DFT results

harmonic transition-state theory on r²SCAN+rVV10//rev-vdW-DF2 gives the reaction TiBr4* + H* → TiBr3* + HBr* on Al-terminated γ-TiAl(110) (remark: the same calculation in rev-vdW-DF2 missed its lab check on barriers; the energy of spin polarization is rev-vdW-DF2's; only an estimate, as no saddle converged; the slab's lower magnetic state isn't used) a log10 of the backward rate constant in site⁻¹ s⁻¹ at 300 °C and unit coverages of 12.3.
DD-PBE0 on HSE06 geometries predicts that In on Si's site next to interstitial Fe in diamond cubic Si [Fd-3m] (charge 0, spin 3/2, about C2v symmetry, nucleus: Si with 4 Si at 2.35 to 2.36 Å, 4.57 Å from the atom with the most spin, mean of 2 alike) has a net unpaired spin inside the atomic Voronoi polyhedron of 0.005 electrons.
DFT (PBEsol) predicts that perovskite SrTiO3 with 1 Sr replaced by Y and 1 Ti by Al in a supercell of 8 formula units (SG P1, 1 SQS cell, unstressed, pc axes a ≤ b ≤ c) (remark: the same calculation in r2SCAN+rVV10 missed its lab check; the cell is polar, so this may be a frozen ferroelectric's response; omits the quantum motion that keeps real SrTiO3 non-polar) has a frequency of the soft mode polarized along a of 81 1/cm, a polar soft-mode frequency ωSM along b of 78 1/cm, a polar soft-mode frequency ωSM along c of 81 1/cm, a relative contribution of the soft mode to the lattice dielectric constant along a of 0.32, a b-axis soft-mode contribution normalized to the b-axis ionic dielectric constant of 0.20 and a fraction of the c-axis ionic permittivity due to the soft mode of 0.11.
r²SCAN+rVV10 predicts that the NiAl(110) surface carrying 13.0 adsorbed iodine atoms per nm², with no adsorbates beforehand (0.92 nm² slab cell) (remark: a rebuilt layer, which a real surface needn't reach; from a provisional projection) has a mean ICOHP of the intact Ni–Al back bonds before modification, for surface Ni bonded to 1 I of the added atoms of -1.55 eV and a final-state average ICOHP of the unbroken back bonds to Al of surface Ni atoms having 1 added I neighbors of -1.57 eV.
transition-state theory with Eckart tunneling on CCSD(T)//ωB97X-D3(BJ) predicts that the gas-phase protolysis WO2Cl2 + CH3OH → WO2(CH3O)Cl + HCl (remark: the same calculation in ωB97M-V missed its lab check on rates; its basis overbinds saddles with such heavy atoms, so the barrier is probably too low) has a log10 rate constant (cm3 molecule-1 s-1, 100 °C, high-P limit) of -16.9, a log10 rate constant (cm3 molecule-1 s-1, 200 °C, high-P limit) of -16.4, a log10 rate constant (cm3 molecule-1 s-1, 300 °C, high-P limit) of -16.0 and a log10 rate constant (cm3 molecule-1 s-1, 400 °C, high-P limit) of -15.7.
rev-vdW-DF2 predicts that cyclo-CH2CH2CH2CHCH2CH2CHCH adsorbed on Ru(0001) (remark: this method missed its lab check) has a formation energy w.r.t. CH4(g) + H2(g) of 5.53 eV.
ωB97X-D3(BJ) gives MoF6 + Al(N(CH3)2)3 → Mo(N(CH3)2)F5 + Al(N(CH3)2)2F (ligand exchange, gas phase) a Mo-N distance (new bond, first product) of 1.89 Å, a Mayer bond order of the new Mo-N bond in the first product of 1.25, a first product's Hirshfeld charge on molybdenum of 1.03 e, a r_Al–F (new bond in product 2) of 1.66 Å, a second-product Mayer bond order for the newly created Al–F bond of 1.05 and a Hirshfeld charge on Al in the second product of 0.64 e.
PBE0-D3(BJ)/SMD//B3LYP-D4 predicts that the SiH-NH + HF2⁻ reaction (aq, Si–N cleavage, corner site of the Si4(NH)6 cage model of silicon nitride, other corners bearing H) (extra explicit waters: 3, etchant: 1 M, mechanism: associative, path: alternative to the lowest found) (remark: this method missed its lab check; ωB97M-V's Si-N barriers are far below those from measured etch rates) has an activation free energy at 25 °C (largest rise from the reactants or any earlier minimum) of 49.8 kJ mol⁻¹.
HSE06+rVV10 on r²SCAN+rVV10 geometries predicts that Hf adatom on free-standing monovacancy graphene (one C atom missing) (remark: not checked against measurements; leaving the opening costs more) has a cross-layer diffusion barrier starting at the landing site of 5.29 eV.
r2SCAN meta-GGA predicts that the B(C)-F(C) associate in 4H-SiC (4H polytype, charge +2, Cs symmetry, local vibrational mode: the highest of 2, mainly a stretch of Si-B) (remark: may lie within the host's longitudinal optical band) has a Δω_harm (¹¹B→¹⁰B at defect B) of 32.2 1/cm and a ²⁸Si→³⁰Si isotope shift of the harmonic frequency for one Si atom 1.84 Å from the defect's B of -4.3 1/cm.
HSE06 on r²SCAN geometries predicts that an O atom (neighbours Ga at 1.88 Å (which has 5 O), Ga at 1.89 Å (4 O), Ga at 1.90 Å (3 O); 2.93 Å from the defect) at an O vacancy (charge +1; the missing O was bonded to 1 In and 2 Ga; nearest metals Ga at 1.8 Å, Ga at 2.0 Å, In at 3.1 Å, Ga at 3.2 Å and Zn at 3.3 Å) in amorphous In-Ga-Zn oxide (In:Ga:Zn = 1:4:1) (remark: not checked against measurements; a learned potential made the glass; this form is never the stable one in HSE06) has an isotropic hyperfine interaction constant of the ¹⁷O nucleus of -63.1 MHz, a smallest-magnitude ¹⁷O A-tensor principal component of -54.8 MHz, a principal value of A(¹⁷O) with the second-largest magnitude of -55.2 MHz and a ¹⁷O hyperfine tensor eigenvalue of greatest magnitude of -79.4 MHz.
r²SCAN + a Boltzmann size-effect model gives Ti2AlN [P6_3/mmc, #194] ((0001) single crystal, in-plane transport perpendicular to [11-20], fully diffuse surface scattering (p = 0)) (remark: not checked against measurements; its bulk resistivity comes from a calculation that missed its lab check) a ρ(295 K) of a square wire, w = h = 5 nm of 36.6 μΩ cm, a ρ(295 K) of a square wire, w = h = 10 nm of 26.1 μΩ cm and a ρ(295 K) of a square wire, w = h = 20 nm of 20.7 μΩ cm.